DFT results

m-zirconium dioxide, Y-for-Zr substitution (YZr), charge +1, spin 1, about C1 symmetry, nucleus: O with 2 Zr at 2.12 to 2.14 Å, 1 O at 2.26 Å and 1 Y at 2.26 Å, 2.65 Å from the atom with the most spin by hybrid DFT (HSE06) (remark: a lower, rearranged state exists) -> isotropic ¹⁷O hyperfine coupling a -33.1 MHz, axial ¹⁷O hyperfine coupling b (A∥ = a + 2b) -36.8 MHz, quadrupole coupling eQVzz/h of ¹⁷O -8.43 MHz, field-gradient asymmetry η 0.18, net spin on the atom (in its Voronoi cell) 0.470 electrons, net s spin on the atom (in its PAW sphere) 0.011 electrons